Computed values

According to r2SCAN+rVV10, simple hexagonal P has a mass density of 3.53 g/cm3, an E_compound − E_competing phases of 526 meV per atom, an atomisation energy per atom of 3.02 eV per atom and an electronic density of states at the Fermi level N(E_F) of 0.39 per eV per atom. In the lab, P (phase not stated) shows a cohesive energy of 75 kcal/mol. In the lab, P (white, I-43m) shows a density of 1.825 g/cm³ (293 K).
According to r2SCAN meta-GGA, YMnFeO₄ (No. 10) has a formation energy from the elements of -2.55 eV per atom.